First-principles data

| Crystal | Symmetry | Functional | Result |
|---|---|---|---|
| BeMgCd2Te2Se2 | Cmm2 | MACE-MPA-0 (machine-learned potential) | polycrystalline shear modulus in the Voigt-Reuss-Hill approximation 17.23 GPa; Hill-averaged Young's modulus 45.73 GPa; highest Gamma-point phonon wavenumber of the calculated cell 426.3 cm^-1; formation energy referenced to the P-42m phases of BeMgCd2Te4 and BeMgCd2Se4 20.58 meV atom⁻¹; Voigt-Reuss-Hill Poisson ratio ν_VRH 0.327; longitudinal wave velocity of the polycrystalline aggregate 3.719 km/s |
| Cd4SSe2Te | Cm | SevenNet-0 (machine-learned potential) | polycrystalline shear modulus in the Voigt-Reuss-Hill approximation 11.99 GPa; Hill-averaged Young's modulus 32.81 GPa; highest Gamma-point phonon wavenumber of the calculated cell 228.5 cm^-1; Voigt-Reuss-Hill Poisson ratio ν_VRH 0.368; longitudinal wave velocity of the polycrystalline aggregate 3.312 km/s; S-wave velocity of the polycrystalline material 1.513 km/s |
| AuSiP2 | P-4m2 | PET-OMat-S (machine-learned potential) | polycrystalline shear modulus in the Voigt-Reuss-Hill approximation 34.55 GPa; Hill-averaged Young's modulus 92.09 GPa; elastic constant C11 130.5 GPa; elastic constant C12 53.92 GPa; elastic constant C13 77.33 GPa; elastic constant C33 163.1 GPa |
| Ti2Rh2AsP | P-4m2 | SevenNet-0 (machine-learned potential) | polycrystalline shear modulus in the Voigt-Reuss-Hill approximation 17.83 GPa; Hill-averaged Young's modulus 51.44 GPa; elastic constant C11 175.8 GPa; elastic constant C12 132.2 GPa; elastic constant C13 137.2 GPa; elastic constant C33 177.0 GPa |
| TiCr2CN2 | P3m1 | PET-OMat-S (machine-learned potential) | polycrystalline shear modulus in the Voigt-Reuss-Hill approximation 218.0 GPa; Hill-averaged Young's modulus 535.9 GPa; elastic constant C11 586.0 GPa; elastic constant C12 175.1 GPa; elastic constant C13 163.6 GPa; elastic constant C33 820.8 GPa |
| Al6PAs5 | P-4m2 | PET-MAD-S 1.6 (machine-learned potential) | polycrystalline shear modulus in the Voigt-Reuss-Hill approximation 41.10 GPa; Hill-averaged Young's modulus 103.0 GPa; elastic constant C11 133.1 GPa; elastic constant C12 24.83 GPa; elastic constant C13 51.21 GPa; elastic constant C33 106.0 GPa |
| Na2Ag2SeTe | P-6m2 | DFT (PBEsol) | polycrystalline shear modulus in the Voigt-Reuss-Hill approximation 12.83 GPa; Hill-averaged Young's modulus 34.07 GPa; elastic constant C11 91.86 GPa; elastic constant C12 62.00 GPa; elastic constant C13 18.60 GPa; elastic constant C33 21.30 GPa |
| MoNb5N6 | P-6m2 | MACE-MPA-0 (machine-learned potential) | polycrystalline shear modulus in the Voigt-Reuss-Hill approximation 147.1 GPa; Hill-averaged Young's modulus 383.9 GPa; elastic constant C11 528.7 GPa; elastic constant C12 192.1 GPa; elastic constant C13 239.7 GPa; elastic constant C33 557.1 GPa |